Calculated properties

crystal, system, theory, remark, result
"freestanding Hf0.5Zr0.5O2 membrane with (001) faces and 6 cation layers, derived from the polar oIII polymorph (Pca2_1)", "polar axis c, Hf and Zr in alternate planes, with 2 × (O replaced by NH) on each face per 26 Å² cell, faces named by its polarization as cut", r2SCAN+rVV10, "not checked against measurements; the film left that phase as it relaxed, and what it became depends on the search", mean bond length in cation layer 1 (counted from the polarization's positive face) 2.078 Å; mean bond length in cation layer 2 (counted from the polarization's positive face) 2.136 Å; mean bond length in cation layer 3 (counted from the polarization's positive face) 2.130 Å; mean bond length in cation layer 4 (counted from the polarization's positive face) 2.129 Å; mean bond length in cation layer 5 (counted from the polarization's positive face) 2.136 Å; mean bond length in cation layer 6 (counted from the polarization's positive face) 2.078 Å
a free-standing (110) film of 8 cation layers cut from polar orthorhombic (Pca21) ZrO2, "polar axis c, with 3 H2O taken up on each face per 37 Å² cell", r2SCAN+rVV10, not checked against measurements, "mean bond length in cation layer 1 (counted from the surface, mean of both faces) 2.143 Å; mean bond length in cation layer 2 (counted from the surface, mean of both faces) 2.138 Å; mean bond length in cation layer 3 (counted from the surface, mean of both faces) 2.147 Å; mean bond length in cation layer 4 (counted from the surface, mean of both faces) 2.145 Å"